Computed values

According to r2SCAN, for the best-conducting or the mean polarisation, CaAl (Pm-3m, no. 221) has an energy of the first plasmon for the polarisation of highest conductivity or averaged over polarisations of 11.87 eV. According to r2SCAN, for the best-conducting or the mean polarisation, ScIrSi (Pnma, no. 62) has an energy of the first plasmon for the polarisation of highest conductivity or averaged over polarisations of 19.87 eV.